Computed values

* ZnO (I4/m): r²SCAN calculated band-gap energy 1.50 eV [observed: ZnO (phase not stated): band gap = 3.37 eV (bulk literature value)]